Calculations on hexagonal Bi2PtSr6 (P-62m) with hybrid DFT (HSE06) yield a calculated Eg of 0.00 eV.